{"compound": "amorphous InGaZnO4", "system": "Zn atom (bonded to 4 O; 3.07 Å from the defect) at interstitial H (charge -1; as a hydroxyl; nearest metals Ga at 2.4 Å, Ga at 2.4 Å, Zn at 2.6 Å, Zn at 3.1 Å and Zn at 3.1 Å)", "method": "LAK on r2SCAN geometries", "remark": "such values missed their lab check; a learned potential made the glass; metals trap two of the electrons, and in HSE06 such forms are almost never as stable as charge +1; includes a lasting rearrangement of the glass", "quadrupole coupling C_Q of ⁶⁷Zn [MHz]": 33.9}